Simulation summary

orthorhombic Si7C (space group #25) / DFT (PBEsol) / softest optical mode frequency at q = 0 (negative if unstable) 122.4 cm-1